Calculated properties

CuLa2Pd2 [C2/m, monoclinic] by HSE06 → volume 23.5 Å³/atom
O10Sn3Sr4 [I4/mmm, tetragonal] by PBEsol (remark: without LO-TO splitting) → highest Γ-point phonon frequency 745 cm-1
alpha-molybdenum monoboride, at 4 GPa by HSE06 → density of electronic states g(E) within roughly 0.2 eV on either side of the Fermi level 0.266 states/eV per atom
NbO8Rb3 [I-42m, tetragonal] by PBEsol → E_form -1.46 eV/atom
Hf4NbSe6Te6W [P1, triclinic] by HSE06 → calculated E_gap 0.00 eV
AlGa5N2Sb4 [P3m1, trigonal], constrained to the Ga5AlN2As4 lattice by r2SCAN → avg. NN distance rNN 2.218 angstrom, Sb-site bond length averaged over the 4 nearest neighbours 2.434 angstrom
M-fergusonite lutetium niobate, (001)-plane biaxial strain: +3% by MACE-MPA-0 (machine-learned potential) → volume 12.5 Å³/atom
orthorhombic AgCNS, under uniaxial strain of -2% in the [001] direction by PBEsol → electron effective mass 0.65 mₑ
MgCdMn2Te4 [R3m] by r2SCAN (remark: not the ground state) → θD from elastic constants 174.2 K
Ni4Pt5Rh [P4/mmm, tetragonal] by SOGGA (remark: doubtful) → density of electronic states g(E) within roughly 0.2 eV on either side of the Fermi level 1.688 states/eV per atom
ZrRuFeGe [F-43m] by r2SCAN → volume 14.4 Å³/atom
Li3O4U [P2/c, monoclinic] by PBEsol → ω_max(Γ) of the simulation cell 680.1 cm-1, maximum site-projected spin moment 0.805 μB, energy relative to the ordered I4/mmm structure 54.93 meV atom⁻¹
VWB2 [Amm2] by HSE06 (remark: doubtful: it includes the strain energy of another functional's geometry) → E_form -0.74 eV/atom
CaPtAl4Ge2 [R-3m] by PET-OMat-S (machine-learned potential) → isotropic shear modulus μ (Hill approximation) 33.46 GPa, isotropic Young's modulus in the Voigt–Reuss–Hill (VRH) scheme 86.11 GPa, C11 116.8 GPa, C12 37.61 GPa, C13 49.86 GPa, C33 98.01 GPa
InMg2N [R-3m, rhombohedral] by HSE06 → compression modulus 65 GPa
Pb2S3SeSn2 [Cmmm, orthorhombic] by PBEsol → E_form -0.50 eV/atom